Within DFT (r2SCAN), ordered Zn₀.₇₅Cd₀.₂₅O (Pm3̄m, #221) (remark: doubtful: the cell and its end members may not have kept one structure) is found to have a mixing energy relative to CdO and ZnO in the Fm3̄m structure of 100.5 meV/atom.